Calculated properties

Formula  Case  Functional  WBO(Ru–Br)  Ru–Ow Wiberg bond index (min)  Largest Ru–O(water) Wiberg bond index
aqueous species RuBr(H₂O)₅⁺  singlet octahedral complex  ωB97M-V/SMD//B3LYP-D4 with no outer waters  0.48  0.25  0.29